crystal & space group & theory & result \\
\hline
BaHo4Si5O17 & No. 11 & DFT (r2SCAN) & C11 198 GPa; C12 89.0 GPa; C13 93.2 GPa; C22 164 GPa; C23 74.9 GPa; C33 256 GPa \\
BaZn2AlSi & Imm2 & DFT (r2SCAN) & C44 56.9 GPa; C55 63.2 GPa; C66 41.3 GPa \\
Sr3PtIn & C2/m & DFT (r2SCAN) & C11 47.2 GPa; C12 21.2 GPa; C13 15.7 GPa; C22 36.9 GPa; C23 26.1 GPa; C33 46.3 GPa \\
Zr2CuGe4 & Cmcm & DFT (r2SCAN) & C11 221 GPa; C12 78.6 GPa; C13 78.6 GPa; C22 179 GPa; C23 80.5 GPa; C33 231 GPa \\
HfMnSi & P-62m & DFT (r2SCAN) & C11 252 GPa; C12 62.6 GPa; C13 103 GPa; C33 227 GPa; C44 125 GPa \\
MnAu2(CN)8·8H2O & No. 2 & r²SCAN+rVV10 & C44 10.9 GPa; C55 8.5 GPa; C66 5.5 GPa; C14 1.3 GPa; C15 2.5 GPa; C16 0.0 GPa \\
ZrMnRuRh & No. 216 & DFT (r2SCAN) & C11 272 GPa; C12 139 GPa; C44 75.6 GPa \\
Hg2P2O7·2H2O & P-1 & DFT (r2SCAN) & C44 22.3 GPa; C55 20.2 GPa; C66 24.5 GPa; C14 5.6 GPa; C15 -2.2 GPa; C16 1.2 GPa \\